| crystal | symmetry | method | remark | result |
|---|---|---|---|---|
| Mg2NiAg | P4/mmm | AM05 | doubtful: it includes the strain energy of another functional's geometry | E_f -0.14 eV atom⁻¹ |
| K3CdH5 | I4/mcm | PBEsol | - | single-crystal elastic constant C13 12.16 GPa; single-crystal elastic constant C33 34.92 GPa; single-crystal elastic constant C44 15.26 GPa; Hill-averaged Poisson ratio 0.213; longitudinal sound speed in the polycrystalline material 3.720 km s⁻¹; transverse sound velocity v_t of the polycrystalline aggregate 2.245 km s⁻¹ |
| MoAgZn2 | P4/mmm | PET-OMat-S (machine-learned potential) | - | E_f 0.04 eV atom⁻¹ |
| VIrPb | F-43m | PBEsol | - | Voigt–Reuss–Hill shear modulus 31.74 GPa; modulus of elasticity (Hill average) 89.49 GPa; single-crystal elastic constant C11 223.7 GPa; single-crystal elastic constant C12 136.0 GPa; single-crystal elastic constant C44 25.50 GPa |